Calculations on Hf4SiN3 (P63/mmc, No. 194) with PBEsol yield an energy of formation of -1.55 eV/atom. With r²SCAN, we obtain for FeY2C2 (Pnma, No. 62) an energy of formation of -0.29 eV/atom.